Calculated properties

Compound, Space group, System, Method, Remark, Result, experimental value
Sn3Si5Ge8, No. 160, -, r2SCAN+SOC, doubtful: it includes the strain energy of another functional's geometry, heat of formation 0.1 eV atom⁻¹, -
Pt2BaAs2 (100), No. 139, 4.5 Å thin film, PBEsol, -, surface energy γ 0.9 J/m², -
CoGe2, C2/m, -, PBEsol, -, theoretical VBM–CBM gap 0.0 eV, "CoGe2 (phase not stated): band gap = 0 eV (metallic, no gap)"
Sr3In2Sn2, Immm, -, HISS, -, electronic density of states near the Fermi level (within about 0.4 eV) 0.258 states/eV per atom, -